DFT results

At the DFT-HSE06 level, TiPdCuAu [I4̄m2] shows a total magnetic moment per atom of 0.22 μ_B/atom. At the DFT-r2SCAN level, SrGaAlS₄ [P4/nbm] shows a theoretical direct gap Eg,dir of 3.427 eV. At the OFR2 level, Ca₂PtAu [Fm3̄m] shows an electronic DOS in a window of about ±0.2 eV centered on the Fermi energy of 0.467 states/eV per atom and a ⟨vF⟩ of 6.975 10⁵ m/s. At the optB86b-vdW level, Ti₃WPd₂ [Cmmm] (at 4.5 gigapascals) shows a theoretical VBM–CBM gap of 0.00 eV.